monoclinic C8H18N2NiO6 (P21) was studied in r2SCAN+rVV10, where its occupation n_2p per N atom equals 3.8, its normalized first moment of the occupied N 2p projected density of states about the VBM equals -5.44 eV, its occupation n_1s per H atom equals 0.6, its normalized first moment of the occupied H 1s projected density of states about the VBM equals -6.09 eV, its occupation n_3d per Ni atom equals 8.3 and its normalized first moment of the occupied Ni 3d projected density of states about the VBM equals -1.22 eV.
Within r²SCAN, Nb2Ga3Al4 (C2/m) is found to have an occupation n_4d per Nb atom of 4.7, an occupied Nb 4d band center relative to the Fermi level of -2.23 eV, an occupation n_4s per Ga atom of 1.0, an occupied Ga 4s band center relative to the Fermi level of -6.64 eV, an occupation n_4p per Ga atom of 2.0 and an occupied Ga 4p band center relative to the Fermi level of -4.08 eV.
Within r²SCAN, triclinic La3BO3S3 (P-1) is found to have an occupation n_5d per La atom of 1.5, a normalized first moment of the occupied La 5d projected density of states about the VBM of -3.10 eV, an occupation n_4f per La atom of 0.2, a normalized first moment of the occupied La 4f projected density of states about the VBM of -1.76 eV, an occupation n_2p per B atom of 1.0 and a normalized first moment of the occupied B 2p projected density of states about the VBM of -5.63 eV.
orthorhombic Al8Co2Yb (Pbam) was studied in r²SCAN, where its occupation n_5d per Yb atom equals 2.2, its occupied Yb 5d band center relative to the Fermi level equals -3.45 eV, its occupation n_4f per Yb atom equals 13.7, its occupied Yb 4f band center relative to the Fermi level equals -0.48 eV, its occupation n_3d per Co atom equals 8.1 and its occupied Co 3d band center relative to the Fermi level equals -2.09 eV.
tetragonal NiCaSb (I41md) was studied in r²SCAN, where its occupation n_3d per Ni atom equals 9.1, its occupied Ni 3d band center relative to the Fermi level equals -1.43 eV, its occupation n_5s per Sb atom equals 1.7, its occupied Sb 5s band center relative to the Fermi level equals -9.71 eV, its occupation n_5p per Sb atom equals 4.3 and its occupied Sb 5p band center relative to the Fermi level equals -2.93 eV.
monoclinic V3TlO8 (P21/m) was studied in r²SCAN, where its occupation n_2p per O atom equals 4.7 and its normalized first moment of the occupied O 2p projected density of states about the VBM equals -2.57 eV.
hexagonal Ru3Sc3SiAs2 (P-62m) was studied in r²SCAN, where its occupation n_4s per As atom equals 1.5, its occupied As 4s band center relative to the Fermi level equals -12.03 eV, its occupation n_4p per As atom equals 3.9 and its occupied As 4p band center relative to the Fermi level equals -4.09 eV.
tetragonal Sn2Pt2Ce (P4/nmm) was studied in r²SCAN, where its occupation n_5s per Sn atom equals 1.4, its occupied Sn 5s band center relative to the Fermi level equals -8.05 eV, its occupation n_5p per Sn atom equals 2.7 and its occupied Sn 5p band center relative to the Fermi level equals -3.50 eV.